First-principles data

| Crystal | Space group | System | Method | Average DOS within approximately ±0.2 eV of the Fermi level [states/eV per atom] |
|---|---|---|---|---|
| MoReS$_{4}$ | Cm, #8 | free-standing 2D crystal, 2-layer-thick film | PBE | 0.466 |